La2TaNbO8 [P2, No. 3], P_{O} (site 1 of 4), P doping level: 12.5%; optB88-vdW (remark: doubtful); theoretical largest energy gap near the Fermi level: 0.659 eV
Y3Pd2Ga [P4/mmm, No. 123], Zr_{Y} (8-fold site), 1/12 substitution; PET-OMAD-S (machine-learned potential); substitutional energy: 0.70 eV
Sr2Pt4Si3 [C2]; DFT-LDA; average DOS within approximately ±0.4 eV of the Fermi level: 0.547 states/eV per atom
GaAlSe3 [Cc, No. 9]; PET-OMat-S (machine-learned potential); θD from elastic constants: 244.3 K
MgYbGa4 [P-6m2, No. 187], Ca_{Yb}, 1/6 substitution; HSE06 hybrid DFT (remark: doubtful); average DOS within approximately ±0.4 eV of the Fermi level: 0.161 states/eV per atom
CrPdAgAu [Pmmm, No. 47]; optB86b-vdW; magnetic moment: 1.04 Bohr magnetons per atom
HfFeB4 [Cmmm, No. 65], S_{B} (site 2 of 3), 1/16 substitution; SG4; average DOS within approximately ±0.4 eV of the Fermi level: 0.374 states/eV per atom
La2Ag2SiSn [P3m1], (11-20) surface, 7.0 Å film; r2SCAN meta-GGA (remark: doubtful: it includes the strain energy of another functional's geometry); surface energy: 1.12 J/m²
La6Co2N [C2/m], (110) surface, 14.9 Å film; r2SCAN meta-GGA; average DOS within approximately ±0.2 eV of the Fermi level: 0.911 states/eV per atom
RuNi [P3m1], (11-20) surface, 7.9 Å film; HISS (remark: doubtful: it includes the strain energy of another functional's geometry); surface energy: 2.96 J/m²
GaAl2PSb2 [Cm, No. 8], Si_{P}, 1/6 substitution; r2SCAN+SOC (remark: doubtful: it includes the strain energy of another functional's geometry); substitutional energy: 1.91 eV
BaPdSeS [P21/m]; optPBE-vdW (remark: doubtful: the gap is so narrow that the bands may be inverted); hole eff. mass (directional harmonic avg.): 1.591 m_e
Sc2AsSe [R-3m], (11-20) surface, 3.8 Å film; HSE06 hybrid DFT; average DOS within approximately ±0.2 eV of the Fermi level: 0.551 states/eV per atom
PBr5 [Pbcm, No. 57], (010) surface plane, slab thickness = 8.8 Å; HISS+SOC; electron affinity χ: 3.91 eV
CrSbS3 [Pnma, No. 62], (001) surface plane, slab thickness = 12.5 Å; mBEEF; ionization potential (IP): 5.67 eV
PbSnPo2 [R-3m, No. 166]; HISS (remark: doubtful: the gap is so narrow that the bands may be inverted); hole eff. mass (directional harmonic avg.): 0.065 m_e
NiTa2O6 [P42/mnm]; WC (remark: doubtful: it includes the strain energy of another functional's geometry); E_f: -2.39 eV per atom
johachidolite (CaAlB3O7), Ge_{Al}, 1/4 substitution; PET-OMat-S+D3(BJ) (machine-learned potential); substitutional energy: 4.95 eV
PtCu [I41/amd, No. 141], (001) surface plane, slab thickness = 15.2 Å; TM; work function Φ: 5.38 eV
WNiSi [Pnma, No. 62]; HISS; average DOS within approximately ±0.4 eV of the Fermi level: 0.266 states/eV per atom
CaNiSb2 [P4/nmm, No. 129]; DFT-LDA (remark: doubtful); average DOS within approximately ±0.2 eV of the Fermi level: 0.538 states/eV per atom
Co3LiGa2 [P4/mmm]; r2SCAN meta-GGA (remark: doubtful); second-order elastic constant C13: 96.32 GPa; second-order elastic constant C33: 279.5 GPa; second-order elastic constant C44: 80.84 GPa; maximum site-projected spin moment: 1.543 μ_B; ν_VRH: 0.355
Cd3Hg2Zn2S7 [Cm, No. 8]; AM05; theoretical largest energy gap near the Fermi level: 0.336 eV; theoretical occupied-unoccupied gap: 0.336 eV
CaBi2O6 [P-31m], (11-20) surface, 11.1 Å film; TPSS; electron affinity χ: 6.05 eV